DFT results

At the PBEsol level, PdZr2S6 (P-1, triclinic) shows a cell volume per atom of 19.8 Å3/atom. According to HSE06, a chalcopyrite BeGeAs2(1 1 0) slab (11.4 Å slab) has a conduction band minimum below the vacuum level of 4.55 eV. At the r2SCAN level, Bi2AlGa (I-42d, tetragonal) shows an enthalpy of formation of -0.01 eV atom⁻¹. At the r2SCAN level, MnW4 (I4/m, tetragonal) shows a cell volume per atom of 15.3 Å3/atom. According to optB88-vdW, a Ta-for-Nb substitution (site 2 of 3) in WNb3SeTe7 (Cm, monoclinic) (1 in every 9 substituted) (remark: doubtful: it includes the strain energy of another functional's geometry) has a substitution energy of 0.33 eV. At the r2SCAN+D3(BJ)-ATM level, H substituting for O (next to 1 V) in ZrV2O7 (Pa-3) (1 in 28) shows a theoretical electronic gap between occupied and empty levels of 0.533 eV. According to r2SCAN+SOC, an InZnBa2(1 1 0) slab (Fm-3m, cubic) (11.6 Å slab) has a density of states within about 0.2 eV of the Fermi energy of 0.819 states/eV per atom. At the r2SCAN level, In3GaSb2PAs (Pm, monoclinic) shows a cell volume per atom of 29.5 Å3/atom. According to LDA, TiZrN2 (P-3m1, trigonal) has a density of states within about 0.4 eV of the Fermi energy of 0.371 states/eV per atom. At the r2SCAN+D3(BJ)-ATM level, an InAg2Ca(1 1 0) slab (Fm-3m, cubic) (7.3 Å slab) shows an electron work function of 3.52 eV. According to MS1, Mo2W3Ta2 (R-3m, rhombohedral) (remark: doubtful: it includes the strain energy of another functional's geometry) has an enthalpy of formation of -0.13 eV atom⁻¹. At the optPBE-vdW level, Mo2Nb (I4/mmm, tetragonal) shows an enthalpy of formation of -0.12 eV atom⁻¹. At the MACE-MPA-0 (machine-learned potential) level, a neutral Ni vacancy in ScIrNiIn (F-43m) (32-atom cell, from the pure elements) shows an E_form of 0.31 eV. According to rVV10, In substituting for Si in SiS2 (P21/c) (25% In) has a theoretical widest gap in the density of states around EF of 2.298 eV and a theoretical electronic gap between occupied and empty levels of 0.000 eV. At the HSE06 level, a neutral Mg vacancy defect in Zn6TiMg (P4/mmm, tetragonal) (pure-element reservoirs, 32-atom supercell) (remark: doubtful: it includes the strain energy of another functional's geometry) shows an E_form of 0.91 eV. At the optB88-vdW level, a NiTe(1 0 0) slab (I4/m, tetragonal) (13.6 Å slab) shows a density of states within about 0.2 eV of the Fermi energy of 0.561 states/eV per atom. According to PBEsol, a SrHOCl(11-20) slab (P63mc, hexagonal) (8.2 Å slab) has a conduction band minimum below the vacuum level of 1.62 eV. According to PET-MAD-S 1.6 (machine-learned potential), a Nb-for-Hf substitution (site 1 of 2) in TaHf4Se10 (P-1, triclinic) (1 in every 8 substituted) (remark: doubtful: it includes the strain energy of another functional's geometry) has a substitution energy of 2.09 eV. At the HSEsol level, a (100) film of BaInP (about 8 Å thick (on the ordered crystal's own axes), with Sr for the outermost Ba) shows a theoretical E_gap of 0.00 eV. According to HSE06+D3(BJ), WNbSe4 (Pmma, orthorhombic) has a theoretical E_gap of 0.00 eV. At the HSE06 level, a neutral Ba vacancy defect (site 2 of 2) in Fe2HfBa3O9 (P-3m1, trigonal) (30 atoms per supercell) shows a theoretical widest gap in the density of states around EF of 0.614 eV, a theoretical electronic gap between occupied and empty levels of 0.614 eV, a total spin moment per cell of 14 μB and a maximum local spin moment of 3.539 μB. At the HSE06 level, neutral H in an interstitial position in SnGa4Pd3Ba2 (C222, orthorhombic) (pure-element reservoirs, 30-atom supercell) (remark: doubtful: it includes the strain energy of another functional's geometry) shows an E_form of -0.11 eV. At the MACE-MPA-0 (machine-learned potential) level, Hf2ScSi2 (P4/mbm, tetragonal) shows a C44 of 119.1 GPa, a Voigt-Reuss-Hill Poisson ratio ν_VRH of 0.202, a polycrystalline longitudinal elastic wave velocity vl of 5.317 km s⁻¹, a transverse wave speed cT in a polycrystalline solid of 3.251 km s⁻¹ and an elastic Debye temperature θD of 406.6 K. According to r2SCAN, Zn2Au2Ti (Cmcm, orthorhombic) has a cell volume per atom of 15.8 Å3/atom. According to PBEsol, SnIn5Au3 (Imm2, orthorhombic) has an elastic Debye temperature θD of 168.3 K. At the HSE06 level, Ca3Mg2Al (P4/mmm) (remark: doubtful: it includes the strain energy of another functional's geometry) shows an enthalpy of formation of -0.11 eV atom⁻¹. At the PBEsol level, the (010) surface of RbSbF3Br (P-1) (20.4 Å film) shows a surface energy σ of 0.15 J m-2. According to HSE06, a MnMoV2(1 1 0) slab (F-43m, cubic) (10.4 Å slab) has a theoretical E_gap of 0.00 eV. According to r2SCAN+D3(BJ), TaZr2Se6 (C2/m, monoclinic) has a cell volume per atom of 24.7 Å3/atom. At the SCAN+rVV10 level, a neutral As vacancy defect (site 1 of 2) in Nb5TaAs2P4 (P1, triclinic) (pure-element reservoirs, 48-atom supercell) (remark: doubtful: it includes the strain energy of another functional's geometry) shows an E_form of 4.16 eV. According to r2SCAN, a Cl-for-Se substitution (site 2 of 2) in Pb4SSe3 (P4/mmm, tetragonal) (1 in every 12 substituted) has a substitution energy of -0.20 eV. According to r2SCAN-L, CaSrNF (R3m, rhombohedral) (remark: doubtful) has a hole eff. mass (directional harmonic avg.) of 3.223 mₑ.